Calculated properties

HSE06@PBE gives Ge3Sn2Te5 (C2/m) a calculated band gap of 0.34 eV. DFT (PBEsol) predicts that cubic Re2RbO6 (Fd-3m) has a volume of 14.9 Å³ per atom. MS2 gives an ultrathin sheet of SnPbGeS4 (remark: doubtful) a work function of 6.30 eV. DFT (PBE) gives tetragonal ZrHfSi2O8 (I-4m2) (+3% strain applied along the [001] axis) a lattice constant a of 6.598 Å, a lattice constant c of 6.197 Å, a density of 5.587 g/cm³, a mean distance to the nearest neighbour of 1.727 Å, a shortest distance from Hf to its first shell of neighbours of 2.122 Å and a longest distance from Hf to its first shell of neighbours of 2.330 Å.